crystal & symmetry & case & functional & result \\
\hline
ScInSe$_{3}$ & #160 & - & r2SCAN+rVV10 & magnetic moment 0.00 μB per atom \\
AlThTe & I4/mmm & - & DFT-PBE & mean atomic volume 27.9 Å^3/atom \\
TlSbTe$_{2}$ (thallium antimony ditelluride) & #166 & - & DFT-HSE06 & calculated direct band gap 0.47 eV \\
Pd$_{3}$Cd & #139 & NM calculation & DFT-r2SCAN & shear modulus μ 46 GPa; modulus of elasticity 125 GPa \\